La$_{3}$WO$_{6}$(BO$_{3}$) (space group P6$_{3}$, #173) | r²SCAN | maximum longitudinal piezoelectric stress coefficient: 2.93 C/m2 | longitudinal g$_{max}$: 85.8 mV m/N
C$_{4}$H$_{10}$CaN$_{2}$O$_{5}$ (space group P-1, #2) | r²SCAN+rVV10 and r²SCAN | electron Fröhlich parameter α$_{e}$: 6.97 | hole Fröhlich parameter α$_{h}$: 6.49 | averaged LO-phonon energy E$_{LO}$: 51 meV
TiIrZnGa (space group F-43m, #216) | r²SCAN (remark: has imaginary modes) | frequency of the most unstable phonon mode: -13 cm^-1 | maximum phonon wavenumber: 312 cm^-1 | highest long-wavelength LO phonon frequency ω$_{LO}$: 259 cm^-1
HfVO$_{4}$ (space group C2/m, #12) | r²SCAN+U and HSE06 | high-frequency dielectric constant ε$_{∞}$: 4.18 | ionic permittivity: 9.91 | n: 2.04 | refractive index anisotropy (Δn): 0.100 | sub-gap reflectivity R: 0.118 | optical polarizability: 9.57 Å³ per formula unit
BaMgZnS$_{3}$ (space group Cmcm, #63) | r²SCAN | maximum phonon wavenumber: 364 cm^-1 | highest long-wavelength LO phonon frequency ω$_{LO}$: 364 cm^-1 | arithmetic mean of the phonon frequencies: 183 cm^-1 | first-moment Debye temperature: 352 K | largest gap in the phonon spectrum: 0 cm^-1 | energy of zero-point lattice vibrations: 34.1 meV per atom
tetragonal SrTiO$_{3}$ (space group I4/mcm, #140), conduction-band electrons | r²SCAN with spin–orbit coupling | thermopower at room temperature for a doping level of 1e+18 cm⁻³: -612 μV K⁻¹ | thermopower at room temperature for a doping level of 1e+19 cm⁻³: -414 μV K⁻¹ | thermopower at room temperature for a doping level of 1e+20 cm⁻³: -226 μV K⁻¹ | thermopower at room temperature for a doping level of 1e+21 cm⁻³: -83 μV K⁻¹
MgHg2CdTe4 (space group I-42m) | r²SCAN and r²SCAN+rVV10 (remark: signs depend on the cell's orientation) | ionic contribution to the clamped EO tensor element r$_{41}$: -5.38 pm/V | ionic contribution to the clamped EO tensor element r$_{63}$: -1.80 pm/V
BaLa3Ti4O12 (space group P1) | r²SCAN+U | mean on-site force constant Φ$_{ii}$ of Ba: 143 N/m | mean on-site force constant Φ$_{ii}$ of La: 152 N/m | mean on-site force constant Φ$_{ii}$ of Ti: 297 N/m | mean on-site force constant Φ$_{ii}$ of O: 157 N/m
BaSrAg$_{2}$S$_{2}$F$_{2}$ (space group P4mm, #99), conduction-band electrons | HSE06 with spin–orbit coupling | thermopower at 600 K for a doping level of 1e+18 cm⁻³: -464 μV K⁻¹ | thermopower at 600 K for a doping level of 1e+19 cm⁻³: -270 μV K⁻¹ | thermopower at 600 K for a doping level of 1e+20 cm⁻³: -106 μV K⁻¹
BaCa6V4O17 (space group R-3m) | r²SCAN | maximum polar-mode LO frequency ω$_{LO}$: 947 cm^-1
PtGeS (space group Pca2$_{1}$, #29), at 600 K | r²SCAN | lattice thermal conductivity κ$_{L}$: 10 W/mK | lattice thermal conductivity without isotope scattering: 11 W/mK | κ$_{L}$ at 100 nm grain size: 6.2 W/mK | lattice thermal diffusivity α$_{L}$: 4.4 mm²/s | isochoric heat capacity Cv: 2.36 MJ/(m³ K) | specific-heat-weighted anharmonic phonon linewidth in percent of frequency: 0.69
Ca$_{2}$BN$_{2}$F (space group Pnma, #62) | r²SCAN | 1D u$_{rms}$(Ca) at 298 K: 0.089 Å | 1D u$_{rms}$(B) at 298 K: 0.085 Å | 1D u$_{rms}$(N) at 298 K: 0.098 Å | 1D u$_{rms}$(F) at 298 K: 0.101 Å